Calculated properties

When the reaction HfI4 → HfI4* (between the inhibitors) at a full inhibitor layer of 3-hexyne (bound by hexyne → C6H9* + ½ H2; 3.2 per nm²), less one molecule per cell, on bare Ru(0001) (1.57 nm² cell, gas at 10 Pa) is calculated with transition-state theory on r2SCAN+rVV10 (remark: not checked against measurements; from a constrained structure, not a true saddle; the inhibitors move aside, over an unknown barrier; the top may be a constrained point on the way into the layer; with estimated vibrations), the Arrhenius activation energy of the reaction from the adsorbed state (250 °C) is 0.33 eV and the log10 of the prefactor of the reaction from the adsorbed state in s⁻¹ (250 °C) is 12.7. We ran transition-state theory on HSE06-D3(BJ)//r2SCAN+rVV10 on the reaction O-H* + Hf(NO3)4 → O-Hf(NO3)3* + HNO3 at a full inhibitor layer of butanethiol (bound by BuSH + OH* → C4H9S* + H2O; 3.3 per nm²), less one molecule per cell, on a-HfO$_{2}$ with a surface OH coverage of 6.7 per nm² (1.19 nm² cell, gas at 10 Pa) (remark: not checked against measurements; a higher saddle may lie on the way; an unconfirmed saddle; one patch of a glass that a learned potential made; with estimated vibrations) and found that its Arrhenius activation energy of the reaction from the adsorbed state (250 °C) is 0.43 eV, its log10 of the rate constant of the reaction from the adsorbed state in s⁻¹ (250 °C) is 9.0 and its log10 of the reaction probability per collision (250 °C) is 0.0. When the reaction Ru(cymene)(chd) → Ru(cymene)* + chd (with further changes of bonds; Ru(cymene)(chd) = (1,3-cyclohexadiene)(p-cymene)ruthenium) on TiN(111) covered by a complete O layer continuing the N sublattice, with H on one third of the O atoms (0.93 nm² cell, gas at 10 Pa) is calculated with transition-state theory on rev-vdW-DF2//r2SCAN+rVV10 (remark: this method missed its lab check on sticking probabilities; crowded by its periodic images; other bonds change too; with estimated vibrations), the Arrhenius activation energy of the reaction from the adsorbed state (250 °C) is 1.89 eV, the log10 of the rate constant of the reaction from the adsorbed state in s⁻¹ (250 °C) is -4.2, the log10 of the reverse rate constant in s⁻¹ (250 °C) is 7.8 and the log10 of the reaction probability per collision (250 °C) is -12.4. We ran transition-state theory on rev-vdW-DF2//r2SCAN+rVV10 on the reaction MoO2Cl2 → MoO2Cl* + Cl* at a full inhibitor layer of butanethiol (bound by BuSH → C4H9S* + ½ H2; 5.6 per nm²) on bare copper(110) (1.08 nm² cell, gas at 10 Pa) (remark: not checked against measurements; from a constrained structure, not a true saddle; the inhibitors move aside, over an unknown barrier; the top may be a constrained point on the way into the layer; with estimated vibrations) and found that its Arrhenius activation energy of the reaction from the adsorbed state (400 °C) is 2.22 eV, its log10 of the rate constant of the reaction from the adsorbed state in s⁻¹ (400 °C) is -4.4, its log10 of the reverse rate constant in s⁻¹ (400 °C) is -0.9 and its log10 of the forward rate per site in s⁻¹, ignoring the reverse reaction (400 °C) is -14.9. When the reaction O-H* + Y(MeCp)3 → O-Y(MeCp)2* + MeCpH (Y(MeCp)3 = tris(methylcyclopentadienyl)yttrium) on amorphous SiO2 with 4.1 OH per nm² (1.45 nm² cell, gas at 10 Pa) is calculated with transition-state theory on r2SCAN+rVV10 (remark: this method missed its lab check on sticking probabilities; one patch of a glass that a learned potential made; the slab has a lower form), the Arrhenius activation energy of the reaction from the adsorbed state (250 °C) is 0.41 eV, the log10 of the prefactor of the reaction from the adsorbed state in s⁻¹ (250 °C) is 12.8, the log10 of the rate constant of the reaction from the adsorbed state in s⁻¹ (250 °C) is 8.9, the log10 of the reverse rate constant in s⁻¹ (250 °C) is 5.5 and the log10 of the reaction probability per collision (250 °C) is 0.0. We ran transition-state theory on r2SCAN+rVV10 on the reaction Hf(NMe2)4 → C8H23HfN4* + H* (by C-H scission; Hf(NMe2)4 = tetrakis(dimethylamido)hafnium) at a full inhibitor layer of (tert-butyl)(dimethylamino)dimethylsilane (bound by SiMe2(tBu)(NMe2) → SiC8H20N* + ½ H2; 2.0 per nm²), less one molecule per cell, on bare W(110) (1.48 nm² cell, gas at 10 Pa) (remark: not checked against measurements; an unconfirmed saddle; with estimated vibrations) and found that its Arrhenius activation energy of the reaction from the adsorbed state (250 °C) is 0.45 eV, its log10 of the prefactor of the reaction from the adsorbed state in s⁻¹ (250 °C) is 13.1, its log10 of the rate constant of the reaction from the adsorbed state in s⁻¹ (250 °C) is 8.8, its log10 of the reverse rate constant in s⁻¹ (250 °C) is -7.0 and its log10 of the reaction probability per collision (250 °C) is -2.8.